First-principles data

According to r2SCAN+rVV10//rev-vdW-DF2, the reaction HI* + O* → OH* + I* on W(110) (remark: not checked against measurements) has a reaction energy with each species adsorbed separately of -1.25 eV. At the RPBE//rev-vdW-DF2 level, the reaction Ru(CH3C(CH)CHC(CH2)CH3)(EtCp)* → Ru(EtCp)* + CH3C(CH)CHC(CH2)CH3* on Ru(10-15) (remark: this method puts whole depositions too far uphill) shows a reaction energy with each species adsorbed separately of -0.36 eV. According to r2SCAN+rVV10//rev-vdW-DF2, the reaction Ta((CH3)3CN)(N(CH3)2)2* → Ta((CH3)3CN)(N(CH3)2)* + N(CH3)2* on Al-terminated Al3Ta(110) (remark: this method puts whole depositions too far uphill) has a reaction energy with each species adsorbed separately of -0.29 eV. According to r2SCAN+rVV10//rev-vdW-DF2, splitting of Ti(NH2)(HI)I3* into Ti(NH2)I3* + HI* on the mixed nitrogen/titanium-terminated TiN(100) surface (remark: this method puts whole depositions too far uphill; a pose with a barely broken bond is lower) has a reaction energy with each species adsorbed separately of -1.23 eV. At the optB88-vdW//rev-vdW-DF2 level, the reaction C2H6* → C2H5* + H* on Si-terminated ZrSi2(021) (axes c < a < b) (remark: not checked against measurements) shows a reaction energy with each species adsorbed separately of -0.71 eV. According to rev-vdW-DF2, the reaction Al(C2H5)F2* → Al(C2H5)F* + F* on Al/Ir-terminated IrAl(110) (remark: this method puts whole depositions too far uphill) has a reaction energy with each species adsorbed separately of 0.69 eV. According to rev-vdW-DF2//r2SCAN+rVV10, the etch step NF3(g) → F (on 1 Si) + NF2 (near the surface, with no covalent bond to it) (NF3 breaking its N-F bond) on adsorbate-free CoSi2(111) slab with a Si–Co–Si surface trilayer (1.10 nm² cell) (remark: not checked against measurements; the path was followed in a higher electronic state) has a ΔE_rxn (separated reactants → product) of -2.07 eV. At the r2SCAN+rVV10 level, the reaction O-[C3H9Si]* + CoCp2 → O-Co(C5H5)* + [C3H9Si]C5H5 (CoCp2 = bis(cyclopentadienyl)cobalt) at a full inhibitor layer of (dimethylamino)trimethylsilane (bound by SiMe3(NMe2) + H* → SiC3H9* + C2H7N; 0.7 per nm²) on model SiOCH: methylated a-SiO2, 2.8 Si-CH3 nm⁻², 1.4 OH nm⁻² (1.45 nm² cell) (remark: not checked against measurements; one patch of a glass that a learned potential made; the slab may have a lower form) shows a reaction energy to the adsorbed products, relative to the separated reactants of 1.26 eV. According to optB88-vdW//rev-vdW-DF2, the reaction Mo((CH3)3CN)* → Mo(CH3C(CH2)(CH3)N)* + H* on Si-terminated Mo5Si3(110) (remark: this method puts whole depositions too far uphill) has a reaction energy with each species adsorbed separately of 0.08 eV. At the optB88-vdW//r2SCAN+rVV10 level, the reaction HfCp2Me2 → Hf(C5H5)2Me* + Me* (HfCp2Me2 = bis(cyclopentadienyl)dimethylhafnium) on clean Cu(111) (0.88 nm² cell) (remark: not checked against measurements) shows a reaction energy to the adsorbed products, relative to the separated reactants of -0.58 eV. According to rev-vdW-DF2//r2SCAN+rVV10, the reaction O-H* + HfI4 → O-HfI3* + HI at a full inhibitor layer of bis(dimethylamino)dimethylsilane (bound by SiMe2(NMe2)2 + H* → SiC4H12N* + C2H7N; 1.7 per nm²), less one molecule per cell, on OH-terminated amorphous HfO2 (6.7 OH nm⁻²) (1.19 nm² cell) (remark: not checked against measurements; one patch of a glass that a learned potential made; other bonds change too) has a reaction energy to the adsorbed products, relative to the separated reactants of -1.80 eV and a reaction energy from the separated reactants to the separated products of -1.29 eV. According to RPBE//r2SCAN+rVV10, the etch step *MoF3 + *F → MoF4(g) (the Mo is an adatom, and takes F from the terrace) on Mo(110) with 8.0 F per nm² on its terrace (1.12 nm² cell) (remark: not checked against measurements; the open-shell product is less sure) has a reaction energy with the separated products as the final state of 1.67 eV and a desorption energy of the volatile product of 1.99 eV. According to rev-vdW-DF2, AlHI2(a) → AlHI(a) + I(a) on the Al-terminated (001) face of θ-CuAl2 (remark: this method puts whole depositions too far uphill) has a reaction energy with each species adsorbed separately of 0.01 eV. At the r2SCAN on r2SCAN+rVV10 geometries level, the reaction Si-O + H2O → Si-OH + H-O of one molecule with one Si-O bond in amorphous phase of La2Si2O7 (mean over 3 typical bonds) (remark: the same calculation in r2SCAN+rVV10 missed its lab check on reaction energies; a learned potential made the glass; the search is unsure in glasses with a metal; at some sites the attacked bond doesn't fully break) shows an energy change on reaction, starting from the free gas and the gas-free glass (negative when favoured) of 0.54 eV. According to rev-vdW-DF2, the elementary step CHOH* → CH* + OH* on Ni-terminated δ-phase Ni2Si(100) (b < a < c setting) (remark: not checked against measurements) has a reaction energy with each species adsorbed separately of -0.72 eV. At the RPBE//rev-vdW-DF2 level, the decomposition of surface-bound CH3CH2CO to surface-bound CH3CHCO and hydrogen adatom on Co(0001) (remark: not checked against measurements) shows a reaction energy with each species adsorbed separately of 0.30 eV. According to HSE06-D3(BJ)//r2SCAN+rVV10 with a ωB97M-V cluster correction, the etch step (*Si)2(*SiCl)Si• + COF2(g) → (*Si)2(*SiCl)SiF + COF(g) (the dangling bond taking F from COF2) on Si(100)-(2×1), with one Cl on each dimer atom (1.18 nm² cell) (remark: not checked against measurements) has a reaction energy from separated reactants to separated products of -0.45 eV, a reaction energy from separated reactants to adsorbed products of -0.60 eV and a desorption energy E_des of the volatile product of 0.15 eV. At the optB88-vdW//rev-vdW-DF2 level, bond scission in SiCl3N(CH3)2* giving N(CH3)2* and SiCl3* on C49-TiSi2(021) terminated by Si atoms (lattice constants a < c < b) (remark: not checked against measurements) shows a reaction energy with each species adsorbed separately of -0.72 eV. According to r2SCAN+rVV10, the reaction Si-O + H2O → Si-OH + H-O of one molecule with one Si-O bond in amorphous Al2SiO5 (at one 1.61 Å bond picked for a low transition state, with the attacked Si bonded to 4 O, and the leaving O to 1 Si and 1 Al at an angle of 122° to the bond) (remark: this method missed its lab check on reaction energies; a learned potential made the glass; other bonds change too; the search is unsure in glasses with a metal; the attacked bond doesn't fully break) has an energy change on reaction, starting from the free gas and the gas-free glass (negative when favoured) of -0.56 eV. According to rev-vdW-DF2, the reaction Ni(iPr-amd)2* → Ni(iPr-amd)* + iPr-amd* on Ni/Si-terminated NiSi(111) (iPr-amd: N,N'-diisopropylacetamidinate) (remark: this method puts whole depositions too far uphill) has a reaction energy with each species adsorbed separately of -2.69 eV. According to r2SCAN+rVV10, the reaction MoO2Br2 → MoO2Br* + Br* on clean Pt(111) (1.07 nm² cell) (remark: not checked against measurements; its electronic state is in doubt) has a reaction energy to the adsorbed products, relative to the separated reactants of -2.46 eV. At the rev-vdW-DF2 level, the reaction CH2NH* → CHNH* + H* on Rh(111) (remark: not checked against measurements) shows a reaction energy with each species adsorbed separately of -0.25 eV. According to RPBE//rev-vdW-DF2, the reaction Al(Me-amd)I* → AlI* + Me-amd* on Al/Sc-terminated Al3Sc(111) (Me-amd: N,N'-dimethylacetamidinate) (remark: this method puts whole depositions too far uphill) has a reaction energy with each species adsorbed separately of 0.64 eV. According to rev-vdW-DF2 on r2SCAN+rVV10 geometries, the reaction Zr-O + H2O → Zr-OH + H-O of one molecule with one Zr-O bond in amorphous phase of ZrSiO4 (at one 2.12 Å bond picked as typical, with the attacked Zr bonded to 7 O, and the leaving O to 3 Zr at angles of 109° and 132° to the bond) (remark: the same calculation in r2SCAN+rVV10 missed its lab check on reaction energies; a learned potential made the glass; other bonds change too; the search is unsure in glasses with a metal; the attacked bond doesn't fully break; includes a lasting rearrangement of the glass) has an energy change on reaction, starting from the free gas and the gas-free glass (negative when favoured) of 0.22 eV.